SiO2 (amorphous), reaction Si-O + HF → Si-F + H-O of one molecule with one Si-O bond, site selected as typical, Si–O distance 1.63 Å, first shell of 4 O for the attacked Si and 2 Si for the leaving O, Si–O–Si = 128° by PBE0-D3(BJ) on r2SCAN+rVV10 geometries (remark: a learned potential made the glass) -> theoretical E_LUMO − E_HOMO at Γ for the starting cell without the molecule 8.24 eV, theoretical HOMO–LUMO gap of the reactant-complex cell at Γ 8.25 eV, theoretical electronic gap of the cell at k = 0 in the transition state (TS) 8.21 eV, theoretical Γ–Γ gap of the periodic cell in the product configuration 8.18 eV
fcc-Cu(111)/bcc-Mo(110) (7 ML)/fcc-Cu(111) junction, films in order from the bottom, supercell of 10/8/10 surface cells, strained ≤ 1.1% to match, close-packed rows of each film at 6° then 6° to those of the film below, no misorientation between the two leads by r2SCAN (remark: an idealized interface) -> interfacial separation between Mo and the underlying Cu 2.26 Å, d_min(Cu–Mo) between the lower Cu and the Mo 2.63 Å